1. NiSeO3 (Pnma), -4.5% biaxial strain in the (001) plane, other dimensions held: DFT (PBEsol) (remark: not the ground state) maximum local spin moment 1.560 μ_B, energy difference ΔE with respect to the unstrained lattice 37.91 meV atom⁻¹, mean in-plane normal stress in the tension-positive convention -14.30 GPa [measured: unstrained NiSeO3 (perovskite, Pnma): ordered moment = 2.11 μB (for Ni, 2.3 K, neutron powder diffraction)]
2. MnCoFe2 (P4/mmm), +0.75% uniaxial strain along [001]: DFT (PBEsol) lattice parameter a 2.759 Å, lattice parameter c 5.684 Å, density 8.656 g/cc, mean NN distance 2.412 Å, shortest Co–neighbor distance in the first coordination shell 2.417 Å, largest Co–ligand distance in the first coordination shell 2.417 Å
3. Ti2Rh (I4/mmm), +3% uniaxial strain along [001]: hybrid DFT (HSE06) volume 15 Å³ per atom
4. MoCl3 (Pm-3m), at 1.5 GPa: DFT (LDA) reflectance R at λ = 589 nm 64.10 %, index of refraction at 589 nm 0.242, k at 589 nm 1.073, index of refraction at 193 nm 1.393
5. MgPd3Cu2 (P-3m1), +4.5% biaxial strain in the (10-10) plane: r2SCAN-L energy difference ΔE with respect to the unstrained lattice 31.32 meV atom⁻¹, mean in-plane normal stress in the tension-positive convention 7.541 GPa
6. C6H8N2 (P21/c), at 6 GPa: rVV10 (remark: without LO-TO splitting) maximum zone-center phonon frequency (no LO-TO splitting) 3108 cm^-1
7. Li2CuBiS4 (I-42m): hybrid DFT (HSE06) me* 0.35 m_0
8. Ti2TaNbCo2Al10 (I4/mmm): DFT (PBEsol) lowest zone-centre optic mode frequency (negative when imaginary) 60.77 cm^-1